Simulation summary

DFT-r2SCAN gives Ti9ZnIn2 (P4/mmm) an atomic volume of 18 Å³ per atom.

DFT-r2SCAN gives Ti6FeSn2 (P-62m) an atomic volume of 18 Å³ per atom.

DFT-r2SCAN predicts that Ni3Zn3Ge (R-3m) has an atomic volume of 13 Å³ per atom.

DFT-r2SCAN gives Ta5Ga2Sn (I4/mcm) an atomic volume of 17 Å³ per atom.

DFT-r2SCAN predicts that Na2CaPuF8 (I-4m2) has an atomic volume of 13 Å³ per atom.

DFT-r2SCAN gives Ba2Ni2Ga3 (C2/m) an atomic volume of 22 Å³ per atom.

DFT-r2SCAN predicts that ZnMn3Cr8S16 (R3m) has an atomic volume of 18 Å³ per atom.

DFT-r2SCAN gives MoNi12Sn3 (P4/mmm) an atomic volume of 12 Å³ per atom.

DFT-r2SCAN predicts that Ca2C2I (P-1) has an atomic volume of 23 Å³ per atom.

DFT-r2SCAN predicts that CuAuTe2Se2 (P2/c) has an atomic volume of 25 Å³ per atom.

r2SCAN+rVV10 gives In3Bi (P4/mmm) an atomic volume of 28 Å³ per atom.

r2SCAN+rVV10 gives Ba8Bi5Sb (I-4) an atomic volume of 42 Å³ per atom.